First-principles data

Within optB88-vdW//rev-vdW-DF2, an adlayer of OH on Si-terminated hexagonal MoSi2(10-11) (1.07 nm² cell) (remark: not checked against measurements; the surface itself rearranges; a forced packing, past saturation) is found to have an adlayer formation energy per adsorbate at 17.8/nm², with gaseous H2O and H2 as reference states of -0.80 eV.
Within optB88-vdW//rev-vdW-DF2, a layer of N adatoms on the Al-terminated (110) face of gamma-phase TiAl (1.37 nm² surface supercell) (remark: not checked against measurements; lies above a mixture of thinner and denser layers in rev-vdW-DF2) is found to have an E_f per adsorbate at 4.4 nm⁻² (average, referenced to N2(g)) of -1.87 eV.
Within RPBE//rev-vdW-DF2, chlorine adatom layer on the IrAl(110) surface exposing both aluminum and iridium (1.02 nm² surface supercell) (remark: not checked against measurements) is found to have an E_f per adsorbate at 1.0 nm⁻² (average, referenced to Cl2(g)) of -1.48 eV, an E_f per adsorbate at 2.9 nm⁻² (average, referenced to Cl2(g)) of -1.53 eV, an E_f per adsorbate at 4.9 nm⁻² (average, referenced to Cl2(g)) of -1.53 eV, an E_f per adsorbate at 5.9 nm⁻² (average, referenced to Cl2(g)) of -1.53 eV, an E_f per adsorbate at 6.8 nm⁻² (average, referenced to Cl2(g)) of -1.48 eV and an E_f per adsorbate at 7.8 nm⁻² (average, referenced to Cl2(g)) of -1.44 eV.
Within rev-vdW-DF2, an adlayer of TiCp on Al-terminated Al3Ti(110) (1.4 nm² cell) (remark: not checked against measurements) is found to have an average formation energy per adsorbate with respect to solid Ti, CH4 gas and H2 gas, 0.7 adsorbates/nm² of 3.97 eV, an average formation energy per adsorbate with respect to solid Ti, CH4 gas and H2 gas, 2.1 adsorbates/nm² of 3.98 eV, an average formation energy per adsorbate with respect to solid Ti, CH4 gas and H2 gas, 2.9 adsorbates/nm² of 3.98 eV and an average formation energy per adsorbate with respect to solid Ti, CH4 gas and H2 gas, 3.6 adsorbates/nm² of 4.18 eV.